{"compound": "CoIrSi4", "space_group": "P4/mmm", "method": "MACE-MPA-0 (machine-learned potential)", "elastic tensor component C44 [GPa]": 62.74}
{"compound": "BaCdO6Sn2", "space_group": "R3, rhombohedral", "method": "MACE-MPA-0 (machine-learned potential)", "elastic tensor component C44 [GPa]": 24.23, "Poisson's ratio ν_H in the Hill approximation": 0.331, "v_L (polycrystal) [km s⁻¹]": 4.744, "polycrystalline transverse sound velocity [km s⁻¹]": 2.387, "θ_D^el [K]": 323.0}
{"compound": "Cd4S2SeTe", "space_group": "P3m1", "method": "Stillinger-Weber (force field)", "elastic tensor component C44 [GPa]": 29.03, "Poisson's ratio ν_H in the Hill approximation": 0.259, "v_L (polycrystal) [km s⁻¹]": 4.159, "polycrystalline transverse sound velocity [km s⁻¹]": 2.370, "θ_D^el [K]": 259.5}
{"compound": "HfN2W", "space_group": "P-6m2, hexagonal", "method": "SevenNet-0 (machine-learned potential)", "elastic tensor component C44 [GPa]": 52.28, "Poisson's ratio ν_H in the Hill approximation": 0.382, "v_L (polycrystal) [km s⁻¹]": 4.944, "polycrystalline transverse sound velocity [km s⁻¹]": 2.161, "θ_D^el [K]": 333.5}
{"compound": "Al2Ga3N7Y2", "space_group": "R3m, rhombohedral", "method": "PET-OMAD-S+D3(BJ) (machine-learned potential)", "elastic tensor component C44 [GPa]": 97.85, "Poisson's ratio ν_H in the Hill approximation": 0.268, "v_L (polycrystal) [km s⁻¹]": 7.627, "polycrystalline transverse sound velocity [km s⁻¹]": 4.293, "θ_D^el [K]": 655.0}
{"compound": "Ir2P", "space_group": "Fm-3m", "method": "DFT-PBE", "elastic tensor component C44 [GPa]": 38.40, "Poisson's ratio ν_H in the Hill approximation": 0.362, "v_L (polycrystal) [km s⁻¹]": 5.006, "polycrystalline transverse sound velocity [km s⁻¹]": 2.327, "θ_D^el [K]": 319.8}
{"compound": "InN4ScY2", "space_group": "R-3m, rhombohedral", "method": "MACE-MPA-0 (machine-learned potential)", "elastic tensor component C44 [GPa]": 90.95}
{"compound": "TaP", "space_group": "I41md", "method": "PET-OMAD-S (machine-learned potential)", "elastic tensor component C44 [GPa]": 106.4, "Poisson's ratio ν_H in the Hill approximation": 0.272, "v_L (polycrystal) [km s⁻¹]": 5.519, "polycrystalline transverse sound velocity [km s⁻¹]": 3.088, "θ_D^el [K]": 410.9}
{"compound": "CNNbZr", "space_group": "P4/mmm, tetragonal", "method": "PET-OMAD-S (machine-learned potential)", "elastic tensor component C44 [GPa]": 105.0, "Poisson's ratio ν_H in the Hill approximation": 0.260, "v_L (polycrystal) [km s⁻¹]": 7.727, "polycrystalline transverse sound velocity [km s⁻¹]": 4.401, "θ_D^el [K]": 646.3}
{"compound": "rock-salt HfN", "space_group": "Fm-3m", "method": "PW91", "elastic tensor component C44 [GPa]": 116.0, "Poisson's ratio ν_H in the Hill approximation": 0.261, "v_L (polycrystal) [km s⁻¹]": 5.920, "polycrystalline transverse sound velocity [km s⁻¹]": 3.367, "θ_D^el [K]": 491.1, "lab value": "C44 = 150 GPa (rock salt), Poisson's ratio = 0.25 (cubic), Debye temperature = 291 K (NaCl type, 298 K, diffraction, X-ray Debye-Waller factors)"}
{"compound": "In3N6Sc2Y", "space_group": "P3m1, trigonal", "method": "PET-OMAD-S (machine-learned potential)", "elastic tensor component C44 [GPa]": 84.81, "Poisson's ratio ν_H in the Hill approximation": 0.263, "v_L (polycrystal) [km s⁻¹]": 6.763, "polycrystalline transverse sound velocity [km s⁻¹]": 3.833, "θ_D^el [K]": 548.7}
{"compound": "ordered Ge1.5Si0.5C", "space_group": "P6_3/mmc, hexagonal", "method": "PET-OMAD-S (machine-learned potential)", "elastic tensor component C44 [GPa]": 38.81, "Poisson's ratio ν_H in the Hill approximation": 0.255, "v_L (polycrystal) [km s⁻¹]": 5.489, "polycrystalline transverse sound velocity [km s⁻¹]": 3.147, "θ_D^el [K]": 445.4}
{"compound": "CdHgSeTe", "space_group": "R3m, rhombohedral", "method": "DFT-PBE", "remark": "doubtful", "elastic tensor component C44 [GPa]": 11.59, "Poisson's ratio ν_H in the Hill approximation": 0.350, "v_L (polycrystal) [km s⁻¹]": 2.921, "polycrystalline transverse sound velocity [km s⁻¹]": 1.404, "θ_D^el [K]": 145.8}
{"compound": "C2NbSi", "space_group": "P-4m2, tetragonal", "method": "MACE-MPA-0 (machine-learned potential)", "elastic tensor component C44 [GPa]": 36.78, "Poisson's ratio ν_H in the Hill approximation": 0.377, "v_L (polycrystal) [km s⁻¹]": 6.278, "polycrystalline transverse sound velocity [km s⁻¹]": 2.791, "θ_D^el [K]": 407.6}
{"compound": "CeCo2LaSi2", "space_group": "P4mm, tetragonal", "method": "PET-OMat-S (machine-learned potential)", "elastic tensor component C44 [GPa]": 49.33}
{"compound": "AlGaNP", "space_group": "P3m1, trigonal", "method": "DFT-PBEsol", "elastic tensor component C44 [GPa]": 52.55}